Crystal	Space group	Theory	Fermi-level density of states [per eV per atom]
RhPdZnIn	F-43m	DFT (r2SCAN)	0.53
Ba₂CuO₂Se	P4/mmm, No. 123	DFT (r2SCAN)	0.14
Mg₂Pd₃Pt₄	C2/m, No. 12	DFT (r2SCAN)	0.70
Sc5Pt4In	P4/mmm	DFT (r2SCAN)	0.55
Ca₂RhPtZn	Imm2, No. 44	DFT (r2SCAN)	0.34
Ca₂TiIr₄Si₃	P-4m2, No. 115	DFT (r2SCAN)	0.41
Sr2Pd2Sn	C2/c	DFT (r2SCAN)	0.64
Ni₂CuGa	P4/mmm, No. 123	DFT (r2SCAN)	0.28
CrPd	Pnma, No. 62	DFT (r2SCAN)	0.97
ScAgZn₁₁	C2/m, No. 12	DFT (r2SCAN)	0.25
Eu₃Si₂As₄	P2₁/c, No. 14	r2SCAN+rVV10	0.35
ThTcAsN	P4/nmm, No. 129	DFT (r2SCAN)	0.29